Calculated properties

r²SCAN+rVV10+SOC gives the (110) surface of Sc2PdAg [Fm-3m] (9.4 Å film) a γ_surf of 1.4 J m-2.
PBEsol+D3 predicts that the (010) surface of Cs3NaTe4 [Immm] (16.1 Å film) (remark: doubtful: it includes the strain energy of another functional's geometry) has a γ_surf of 0.4 J m-2.
GGA-PBEsol gives a (110)-oriented Fe4Co5 surface [I4/mmm] (11.9-Å-thick slab) a γ_surf of 2.6 J m-2.
r²SCAN+rVV10 predicts that a (10-10)-oriented Zr3RhNi2Ga3 surface [P-62m] (17.9-Å-thick slab) has a γ_surf of 2.5 J m-2.